Computed values

I substituting for Se (next to 1 Pd and 3 Rh) in Rh5PdSe8 in F222 (1 in 16) was studied in DFT-PBEsol, where its substitution energy equals 0.49 eV.
Within r2SCAN+D4, a sheet of LiCN₄H₂O in P1̄ (2L) is found to have a cleavage energy of 0.67 J/m².
Within DFT-HSE06, the V_Ir[0] defect (site 2 of 5) in Cr1 Ir5 in Amm2 (36-atom host supercell, Cr-rich regime) (remark: doubtful: it includes the strain energy of another functional's geometry) is found to have a formation energy of 2.19 eV.
The Pb_Sn defect in stannite copper cadmium tin sulphide in I4̄2m (substitution level 1/4) was studied in DFT-HSE06, where its calculated gap between filled and empty levels equals 0.580 eV.